Calculated properties

According to r²SCAN + SOC, electrons in C6H12O14P2Zn (P-1) has a S (300 K, doping 1e+18 cm⁻³) of -691 μV K⁻¹, a S (300 K, doping 1e+19 cm⁻³) of -493 μV K⁻¹, a S (300 K, doping 1e+20 cm⁻³) of -294 μV K⁻¹ and a S (300 K, doping 1e+21 cm⁻³) of -91 μV K⁻¹. At the r²SCAN + SOC level, mobile electrons in Ti3Pt4Sb4 (titanium platinum antimonide) (I-42m) (remark: The undoped crystal's own electrons and holes change the coefficient by 10 μV/K or more up to 10¹⁹ per cm³ at 900 K, and the second set's often at heavier doping and lower temperature too. Those values hang on the gap, and on giving electrons and holes the same relaxation time. HSE06 gives these bands a gap of 1.37 eV) shows a S (300 K, doping 1e+18 cm⁻³) of -496 μV K⁻¹, a S (300 K, doping 1e+19 cm⁻³) of -301 μV K⁻¹, a S (300 K, doping 1e+20 cm⁻³) of -137 μV K⁻¹ and a S (300 K, doping 1e+21 cm⁻³) of -75 μV K⁻¹.